MACE-MPA-0 (machine-learned potential) run on monoclinic Si5C [P2/m, no. 10], As_C, substituted fraction x = 1/4 finished: energy of substitution = -1.07 eV
DFT-r2SCAN run on A15 Mo3Pt [Pm-3n], Ni substituting for Pt, 1 in 8 finished: energy of substitution = 0.59 eV
r²SCAN+rVV10 run on tetragonal AgPdSrGe2 [I-4m2, no. 119], Zn_Pd, substituted fraction x = 1/5 finished: energy of substitution = 0.53 eV
DFT-r2SCAN run on orthorhombic Cd4SSeTe2 [Amm2, no. 38], I_Se, substituted fraction x = 1/4 finished: energy of substitution = 0.96 eV
SevenNet-0 (machine-learned potential) run on tetragonal Nb4Ba3KO12 [P4/mmm, no. 123], N_O (site 3 of 3), substituted fraction x = 1/24 finished: energy of substitution = 2.83 eV
r²SCAN+rVV10 run on SrB2PtO6 [R-3], Co substituting for B, 1 in 8 finished: energy of substitution = 4.57 eV
PET-OMat-S (machine-learned potential) run on tetragonal CoIrLaSi2 [I-4m2, no. 119], Mn_Co, substituted fraction x = 1/5 finished: energy of substitution = 0.24 eV
DFT-PBEsol run on Chevrel-phase Mo3Te4, Cl_Te (3-fold site), substituted fraction x = 1/16 finished: energy of substitution = -0.96 eV
DFT-HSE06 run on CaRh6As4 [P-6m2], Si substituting for As (9-fold site), 1 in 12 finished: energy of substitution = -1.17 eV
rVV10 run on rhombohedral Pt2Te3 [R-3m, no. 166], Sb_Pt (next to 3 Pt and 3 Te), substituted fraction x = 1/16 finished: energy of substitution = 1.19 eV
SevenNet-0 (machine-learned potential) run on monoclinic Ga2Cu2MgSr [C2/m, no. 12], Ca_Mg, substituted fraction x = 1/4 finished: energy of substitution = 0.13 eV
mBEEF run on tetragonal V2InYO8 [I-4m2, no. 119], Mo_V (site 2 of 2), substituted fraction x = 1/8 (remark: doubtful: it includes the strain energy of another functional's geometry) finished: energy of substitution = 2.20 eV